Calculated properties

Co2MnGe (space group Fm-3m, cubic) was studied in revPBE, where its lattice parameter a equals 5.767 Å. Experiment gives it a = 5.74 Å (L2_1 Heusler).
scheelite-type EuWO4 was studied in DFT (PBEsol), where its lattice parameter a equals 5.330 Å and its lattice parameter c equals 11.549 Å. In the lab, it shows a = 5.411, c = 11.936 Å (scheelite type).